In_Nb in Nb4N5 [I4/m] (1-in-16 replacement) was studied in PBEsol, where its substitutional energy equals 4.83 eV.